| Formula | Space group | Method | Remark | Result |
|---|---|---|---|---|
| Pt4HfSe9Te | P3m1 | GFN1-xTB (tight binding) | doubtful: it relaxed to a cell whose proportions differ from the given one's by over 8% | lowest optical-branch frequency at the BZ center (negative for an imaginary mode) -119.9 cm-1 |
| CrV3 | Immm | GGA-PBEsol | - | lowest optical-branch frequency at the BZ center (negative for an imaginary mode) 231.6 cm-1 |
| W6TaTi | Amm2 | GGA-PBEsol | - | lowest optical-branch frequency at the BZ center (negative for an imaginary mode) 143.5 cm-1; dimensionless electron–phonon coupling λel-ph 0.218; electron mean free path at 300 K 18.42 nm |
| L12 Pt3Pb | Pm-3m | PET-MAD-S 1.6 (machine-learned potential) | - | lowest optical-branch frequency at the BZ center (negative for an imaginary mode) 76.02 cm-1 |